{"compound": "AlAs5GaIn2Sb", "space_group": "Cm", "method": "DFT (PBEsol)", "remark": "doubtful: the cell and its end members may not have kept one structure", "In3GaAlAs5–Sb3GaAlAs5 mixing energy (Cm endmembers as reference) [meV per atom]": 68.94}